Crystal, System, Theory, "Mean distance from N to 3 Si neighbours (for the defect's N, 64-site cell, one k-point) [Å]", Net spin moment [μB]
diamond cubic silicon, "N at a substitutional site, 0 charge state, C_3v configuration", r²SCAN, 1.855, 1